Computed values

interstitial molecular H2 in amorphous InGaZnO4 (averaged over sites bordering voids) was studied in HSE06 (relaxed in HSE06) (remark: a learned potential made the glass; not checked against measurements), where its minimum energy barrier for one H2 hop to another site at charge 0 equals 0.80 eV.